Calculated properties

At the r²SCAN ΔSCF on r²SCAN+rVV10 geometries level, a C atom (in C12H33HfN4; bonded to 3 H and C; C-C 1.53 Å; one of 3 alike) of reacted Hf(NEtMe)4 (turned into C12H33HfN4 (with H from the slab, on O)) on α-quartz SiO2(0001) with 9.7 geminal silanols per nm² (coverage 0.70 per nm²) (remark: its lab check passed, but had no case like this; other products may be lower) shows a C 1s binding energy (referenced to the vacuum level of the adsorbate-free surface, calibrated to one measured line) of 290.01 eV.